Calculated properties

monoclinic GeSi3 (space group Cm, no. 8), -0.75% uniaxial strain along [100] by MACE-MPA-0 (machine-learned potential) => cell volume per atom 21.0 Å3/atom
hexagonal Rh5B4 (space group P63/mmc, no. 194) by RPBE (remark: doubtful: it includes the strain energy of another functional's geometry) => E_f -0.35 eV atom⁻¹